crystal, case, theory, remark, result
clean Mo(110), "band of the up-and-down vibration of H bonded to three Mo (mixed with the in-plane vibration of H bonded to three Mo; the lower in wavenumber of 2 such; one mode per cell) at the reacting site after the step SiH3* → SiH2* + H* (earlier: SiH4 dissociates at its bond to H), 1.1 nm² supercell", rev-vdW-DF2, not checked against measurements; the product may have lower forms, IR band intensity per simulation cell (electric field along the surface normal) 0.0 km/mol
hydrogenated amorphous silicon carbonitride (SiCN:H) with 21% H (modelled as Si46N32C26H28), "reaction Si-N + H2 → Si-H + H-N of one molecule with one Si-N bond, at one 1.79 Å bond picked as typical, with the attacked Si bonded to 4 N, and the leaving N to 3 Si at angles of 115° and 124° to the bond", r2SCAN on r2SCAN+rVV10 geometries, not checked against measurements; the glass is a bond-switching model; this glass's gap and easiest reactions may be those of defects, encounter complex energy relative to the infinitely separated molecule and glass 0.58 eV
surface reaction SiCl₂_ad → SiCl_ad + Cl_ad on Si-terminated Mo₃Si(110) in the presence of 14.8 coadsorbed F per nm², 1.35 nm² surface supercell, harmonic transition-state theory on optB88-vdW//rev-vdW-DF2, "the same calculation in rev-vdW-DF2 missed its lab check on clean surfaces' barriers; the surface itself rearranges; the layer rearranges into a lower form than its reference; the layer has a lower arrangement that the search missed; the barrier may be too high, as the path starts above the reactants' lowest state; counts from the reactant's rearranged layer; the top may be too high, as its layer is in a higher form than the reactant's; may include a further rebuilding of the surface; only an estimate, as no saddle converged", base-10 logarithm of the forward reaction rate constant in s⁻¹ at 200 °C -2.1; base-10 logarithm of the forward reaction rate constant in s⁻¹ at 300 °C 0.3; base-10 logarithm of the forward reaction rate constant in s⁻¹ at 400 °C 1.9
amorphous GeSe₂ network, "one HF molecule, at one cell's bottleneck, in a ring of 13 Ge and 13 Se atoms, centred 2.9 Å from the nearest atom of the undisturbed glass, closest contact H to Se 2.40 Å", PBE0-D3(BJ) on r2SCAN+rVV10 geometries, not checked against measurements; a learned potential made the glass, "activation energy of permeability (peak of the lowest-barrier path across the glass, gas-phase reference) -0.13 eV; diffusion barrier (highest point on the lowest-barrier path through the glass, relative to the lowest-energy site) 0.39 eV"